At the DFT (r2SCAN) level, Co1 Ga2 H10 Zr6 in No. 190 shows a logarithmic derivative of the magnetic moment with respect to volume of 1.13 and a B of 131 GPa.
At the DFT (r2SCAN) level, Rh3 Ru1 V2 in No. 10 shows a logarithmic derivative of the magnetic moment with respect to volume of 4.87 and a B of 260 GPa.
At the DFT (r2SCAN) level, WMo3Fe8 in P3m1 shows a logarithmic derivative of the magnetic moment with respect to volume of 0.96 and a B of 206 GPa.
At the DFT (r2SCAN) level, MnCo6P4 in P-6m2 shows a logarithmic derivative of the magnetic moment with respect to volume of 1.54 and a B of 217 GPa.
At the DFT (r2SCAN) level, Al1 Ca1 Si2 Sr2 in No. 72 shows a logarithmic derivative of the magnetic moment with respect to volume of 0.90 and a B of 34.8 GPa.
At the DFT (r2SCAN) level, Ni14 Si1 Ti1 in No. 123 shows a logarithmic derivative of the magnetic moment with respect to volume of 1.54 and a B of 217 GPa.
According to DFT (r2SCAN), Pt2NiGe in I4/mcm has a logarithmic derivative of the magnetic moment with respect to volume of 2.19 and a B of 210 GPa.
According to DFT (r2SCAN), As1 Co1 Pt5 in No. 123 has a logarithmic derivative of the magnetic moment with respect to volume of 0.22 and a B of 216 GPa.
At the r²SCAN+rVV10 level, La6 Ru1 Te5 in No. 12 shows a logarithmic derivative of the magnetic moment with respect to volume of 2.29 and a B of 50.1 GPa.
At the r²SCAN+U level, Ca2 Fe2 O7 in No. 74 shows a logarithmic derivative of the magnetic moment with respect to volume of 0.96 and a B of 146 GPa.
According to r²SCAN+U, Ca7 Mn7 O23 Sr1 Ti1 in No. 1 has a logarithmic derivative of the magnetic moment with respect to volume of 0.50 and a B of 168 GPa.
According to DFT (r2SCAN), Fe1 Ga6 Y2 in No. 225 has a logarithmic derivative of the magnetic moment with respect to volume of 1.51 and a B of 82.8 GPa.
At the DFT (r2SCAN) level, Au1 Ti2 Zn1 in No. 123 shows a logarithmic derivative of the magnetic moment with respect to volume of 0.87 and a B of 134 GPa.
According to DFT (r2SCAN), Zr6FeZn5 in Immm has a logarithmic derivative of the magnetic moment with respect to volume of 2.93 and a B of 111 GPa.
At the DFT (r2SCAN) level, Au1 Ba6 Pd2 Rh1 in No. 146 shows a logarithmic derivative of the magnetic moment with respect to volume of -3.09 and a B of 21.0 GPa.
According to DFT (r2SCAN), Cu1 Ni3 in No. 12 has a logarithmic derivative of the magnetic moment with respect to volume of 0.97 and a B of 203 GPa.